DFT results

CsKIn2I4 (space group P2/m), Vac_Cs^0, calculated in a cell of 32 atoms by DFT-LDA -> total spin magnetic moment of the cell 0.999 Bohr magnetons, maximum atom-resolved spin moment 0.364 Bohr magnetons
VTe4 (space group Cccm), Va_Te^0, calculated in a cell of 30 atoms by r2SCAN+D3(BJ) (remark: doubtful: the moment doesn't fit the electron count, so bands are partly filled on this k-mesh) -> total spin magnetic moment of the cell 6.882 Bohr magnetons, maximum atom-resolved spin moment 1.658 Bohr magnetons
Fe2TiO5 (space group C2/c), Ta_Ti, 1 out of 4 by TM -> total spin magnetic moment of the cell 0.966 Bohr magnetons, maximum atom-resolved spin moment 3.831 Bohr magnetons
SnSi3O8 (space group C2), Vac_Si^0 (site 1 of 2), calculated in a cell of 24 atoms by DFT-LDA -> total spin magnetic moment of the cell 4 Bohr magnetons, maximum atom-resolved spin moment 0.867 Bohr magnetons
V2WMoTe8 (space group P3m1), neutral V vacancy (site 1 of 2), 48-atom cell by r2SCAN meta-GGA (remark: doubtful: the moment doesn't fit the electron count, so bands are partly filled on this k-mesh) -> total spin magnetic moment of the cell 5.293 Bohr magnetons, maximum atom-resolved spin moment 1.253 Bohr magnetons
Y2Sc5GaN8 (space group C222), N_i^0, calculated in a cell of 32 atoms by MVS -> total spin magnetic moment of the cell 1 Bohr magnetons, maximum atom-resolved spin moment 0.260 Bohr magnetons
GaAl2PSb2 (space group P3m1), S_P (next to 3 Al and 1 Ga), 1 out of 6 by r2SCAN meta-GGA (remark: doubtful) -> total spin magnetic moment of the cell 0.375 Bohr magnetons, maximum atom-resolved spin moment 0.037 Bohr magnetons
wurtzite GaP (space group P63mc), Co substituting for Ga, 1 in 18 by RS-DDH -> total spin magnetic moment of the cell 2 Bohr magnetons, maximum atom-resolved spin moment 1.942 Bohr magnetons